Computed values

WC predicts that RbK₂Ag₃Sb₂ in R3̄m (remark: doubtful: it includes the strain energy of another functional's geometry) has an energy of mixing from K3Ag3Sb2 and Rb3Ag3Sb2 in the R-3m structure of -11.86 meV/atom.